Calculated properties

1. Ti-for-S substitution in a freestanding 1T-phase HfS2 monolayer: HSE06 (remark: the same atoms are lower as another defect; the spin is unsure; such sites, shapes and spins missed their lab check) net spin moment (charge 0) 2 μB